Simulation summary

With DFT-PBEsol, we obtain for Sr5N2Se2 (C2/m) (at 8 GPa) a volume per atom of 22 Å³/atom.
Calculations on CoZr2As2 (No. 194) with PET-OMat-S (machine-learned potential) yield a volume per atom of 18 Å³/atom.
With r²SCAN+rVV10, we obtain for C6H8I2N2Ni (No. 13) a volume per atom of 14 Å³/atom.
With vdW-DF3-opt2, we obtain for ZrCu2Te3 (No. 11) a volume per atom of 25 Å³/atom.